{"compound": "NdOCl", "space_group": "P4/nmm", "system": "interstitial Nd", "method": "DD-RSH-CAM", "remark": "4f levels left out", "trap level Et − Ev (0/1−) [eV]": 5.59, "trap depth Ec − Et (0/1−) [eV]": 1.65, "trap level Et − Ev (1−/2−) [eV]": 6.54, "trap depth Ec − Et (1−/2−) [eV]": 0.70, "trap level Et − Ev (2−/3−) [eV]": 6.90, "trap depth Ec − Et (2−/3−) [eV]": 0.34}
{"compound": "(110)-oriented Zr4GaSi surface", "space_group": "I422, No. 97", "system": "terminated by 2 Zr over Zr", "method": "r²SCAN", "workfunction [eV]": 3.27}
{"compound": "Bi3B5O12", "space_group": "Pnma, No. 62", "system": "Si substitutional on B (Si(B)), 4c site (0.2, 0.25, 0.99), most favorable growth conditions for this defect", "method": "r2SCAN+rVV10 with HSE06 band edges", "E_f(q = +1, EF = E_VBM) [eV]": -2.02, "E_f(q = 0, EF = E_VBM) [eV]": 1.68, "E_f(q = -1, EF = E_VBM) [eV]": 5.82}
{"compound": "AgTaBr6", "space_group": "C2/m", "method": "r2SCAN+rVV10", "single-layer thickness (outermost atoms, center to center) [angstrom]": 3.66, "center-to-center distance between adjacent layers in the bulk [angstrom]": 5.62, "minimum interlayer atom–atom distance [angstrom]": 3.81}
{"compound": "ZnAlON", "space_group": "Pmc2_1, No. 26", "system": "vacancy on the Zn sublattice (V(Zn))", "method": "r2SCAN with HSE06 band edges", "0–0 transition energy for electron capture starting from charge state -1 [eV]": 1.04, "lattice reorganization energy λ (e⁻ capture, initial q = -1) [eV]": 0.70, "mean phonon energy Eph for capture of an electron by the -1 charge state [meV]": 72, "HR factor S, lower limit (e⁻ capture, charge state -1)": 9.7, "classical barrier for nonradiative electron capture in the -1 charge state [eV]": 0.04}
{"compound": "monoclinic hafnium(IV) oxide", "system": "Mg at an interstitial site (Mg(i))", "method": "r2SCAN with HSE06 band edges", "remark": "further charges may be stable", "ZPL for capture of a valence-band hole (initial charge state +1) [eV]": 4.82, "reorganization energy for hole capture by the q = +1 defect [eV]": 0.89, "avg. phonon energy (h⁺ capture at q = +1) [meV]": 67, "HR factor S, lower limit (h⁺ capture, charge state +1)": 13.3, "classical hole capture barrier from the configuration coordinate diagram (initial charge +1) [eV]": 4.33, "PL peak position for radiative hole capture by the +1 charge state [eV]": 3.93}
{"compound": "La2Zr2O7", "space_group": "Cmc21", "system": "(010) surface, ending in LaO over O", "method": "r²SCAN", "surface energy per unit area [J m-2]": 0.86}
{"compound": "(11-20)-oriented BaSrAs2 surface", "space_group": "P-62m, No. 189", "system": "terminated by half a layer of Sr over 2 Ba, from the bulk band edges", "method": "HSE", "EA [eV]": 1.91}